Calculated properties

Crystal	System	Theory	Remark	¹⁷O QCC (C_Q) [MHz]	Asymmetry parameter η of the electric field gradient tensor
a-InGaZnO4 at a low density of 5.53 g/cm³	O atom (bonded to 3 In and 1 Ga; 3.36 Å from the defect) at an O vacancy holding one H (charge +1; as H on metal; the missing O was bonded to 3 In and 1 Ga; nearest metals Ga at 1.9 Å, In at 2.5 Å, In at 2.5 Å, In at 2.6 Å and Ga at 3.3 Å)	DFT-r2SCAN	such values missed their lab check; a learned potential made the glass	-2.09	0.35